BaSrInGaO5 in Cm; PBEsol+D3(BJ) (remark: doubtful: it includes the strain energy of another functional's geometry); E_mix (ref. Ba2InGaO5 and Sr2InGaO5, both Ima2) 11.29 meV/atom
BaSr3In2Ga2O10 in P1; rMS-RPBEl (remark: doubtful: it includes the strain energy of another functional's geometry); E_mix (ref. Ba2InGaO5 and Sr2InGaO5, both Ima2) 1.895 meV/atom